MACE-MPA-0 (machine-learned potential) gives ordered Hg0.5Zn0.5Se0.25Te0.75 (space group P-4m2) a mean atomic volume of 32 Å^3/atom.